Calculated properties

orthorhombic palladium arsenide Pd3As2(010) surface (Ibam, orthorhombic), slab thickness = 15.4 Å by r2SCAN meta-GGA → DOS within ~0.2 eV of EF 0.363 states/eV per atom
orthorhombic intermetallic Ru3NiAl6(010) surface (Amm2, orthorhombic), slab thickness = 6.5 Å by r2SCAN meta-GGA → DOS within ~0.2 eV of EF 0.582 states/eV per atom
hexagonal intermetallic MgLaRu(10-10) surface (P-62m, hexagonal), slab thickness = 18.8 Å by GGA-PBEsol → DOS within ~0.2 eV of EF 0.478 states/eV per atom
monoclinic intermetallic PtPd6Au2(001) surface (C2/m, monoclinic), slab thickness = 15.8 Å by r2SCAN meta-GGA → DOS within ~0.2 eV of EF 1.572 states/eV per atom
tetragonal intermetallic FeIr2Ni (I-4m2, tetragonal) by r2SCAN meta-GGA → DOS within ~0.2 eV of EF 0.844 states/eV per atom, average Fermi velocity 2.802 10⁵ m/s, spin polarization near EF -4.01 %, largest local spin magnetic moment μ_spin 3.040 μB
hexagonal intermetallic Hf3Au2CuAl3(10-10) surface (P-62m, hexagonal), slab thickness = 5.8 Å by r2SCAN meta-GGA → DOS within ~0.2 eV of EF 0.806 states/eV per atom
Ti3Te2 (I4/mmm), sheet, 1 layer by mBEEF → DOS within ~0.2 eV of EF 0.727 states/eV per atom
V2Mo5 (C2/m), (001) surface, 20.4 Å film by BEEF-vdW → DOS within ~0.2 eV of EF 0.657 states/eV per atom
La2IrPd (Fm-3m) by GGA-PBEsol → DOS within ~0.2 eV of EF 0.634 states/eV per atom, average Fermi velocity 5.401 10⁵ m/s
rhombohedral intermetallic Mg4PdZn2(0001) surface (R-3m, rhombohedral), slab thickness = 7.2 Å by DFT-LDA (remark: doubtful) → DOS within ~0.2 eV of EF 0.387 states/eV per atom
tetragonal europium platinum germanide EuPtGe3 (I4mm, tetragonal) by r2SCAN meta-GGA (remark: doubtful) → DOS within ~0.2 eV of EF 0.522 states/eV per atom, spin polarization near EF 38.33 %
orthorhombic zirconium sulfide Zr3S(010) surface (Cmcm, orthorhombic), slab thickness = 5.0 Å by r2SCAN+SOC → DOS within ~0.2 eV of EF 1.212 states/eV per atom
CoNiGe (P-62m) by DFT-LDA → DOS within ~0.2 eV of EF 1.075 states/eV per atom
tetragonal intermetallic NbWMo3(100) surface (I4mm, tetragonal), slab thickness = 6.3 Å by r2SCAN+SOC → DOS within ~0.2 eV of EF 0.950 states/eV per atom
monoclinic scandium telluride Sc3Te4(001) surface (C2/m, monoclinic), slab thickness = 18.8 Å by r2SCAN+D3(BJ)-ATM → DOS within ~0.2 eV of EF 0.507 states/eV per atom
Ag9Cu (P4/mmm), (101) surface, 11.3 Å film by r2SCAN meta-GGA → DOS within ~0.2 eV of EF 0.282 states/eV per atom
IrCo8 (I4/mmm) by r2SCAN meta-GGA → DOS within ~0.2 eV of EF 0.721 states/eV per atom, spin polarization near EF -61.58 %, Hill shear modulus 102.8 GPa, VRH-averaged elastic modulus E 265.5 GPa, c11 392.8 GPa, c12 76.90 GPa
cubic rubidium tantalum chloride Rb2TaCl6(111) surface (Fm-3m, cubic), slab thickness = 17.2 Å by DFT-LDA → DOS within ~0.2 eV of EF 1.096 states/eV per atom
Sc2NiAs (Amm2), (010) surface, 5.5 Å film by DFT-LDA → DOS within ~0.2 eV of EF 1.233 states/eV per atom
monoclinic intermetallic Ti2TaMo6 (C2/m, monoclinic) by GGA-PBEsol → DOS within ~0.2 eV of EF 0.845 states/eV per atom
hexagonal titanium gold arsenide Ti6AuAs2 (P-62m, hexagonal) by r2SCAN+D3(BJ)-ATM+SOC → DOS within ~0.2 eV of EF 0.648 states/eV per atom
orthorhombic intermetallic Ti2Pd3(110) surface (Cmcm, orthorhombic), slab thickness = 4.4 Å by HSE06 hybrid DFT → DOS within ~0.2 eV of EF 0.772 states/eV per atom
monoclinic intermetallic Ba3CuIn (C2/m, monoclinic) by GGA-PBEsol → DOS within ~0.2 eV of EF 1.089 states/eV per atom, Hill shear modulus 6.53 GPa, VRH-averaged elastic modulus E 17.11 GPa, VRH Poisson's ratio 0.310, longitudinal acoustic velocity (polycrystalline average) 2.188 km s⁻¹, S-wave velocity of the polycrystalline material 1.148 km s⁻¹
orthorhombic intermetallic MoPt3 (Pmmm, orthorhombic) by r2SCAN+SOC → DOS within ~0.2 eV of EF 0.704 states/eV per atom, average Fermi velocity 5.168 10⁵ m/s